Simulation summary

Within SG4, tin(IV) selenide (No. 194) is found to have a density of electronic states g(E) within roughly 0.2 eV on either side of the Fermi level of 0.414 states/eV per atom. SnSbSe₂ (No. 11) ((001) plane strained biaxially by -1.5%) was studied in MVS, where its calculated bandgap energy equals 0.00 eV. PtCo₅Al₆ (No. 65) was studied in HSE06 (remark: doubtful), where its cell volume per atom equals 12.4 A^3/atom. HfPt2NiGe2 (P-4m2) was studied in MACE-MPA-0 (machine-learned potential), where its single-crystal elastic constant C11 equals 128.9 GPa, its single-crystal elastic constant C12 equals 119.7 GPa, its single-crystal elastic constant C13 equals 88.69 GPa, its single-crystal elastic constant C33 equals 183.2 GPa and its single-crystal elastic constant C44 equals -39.58 GPa.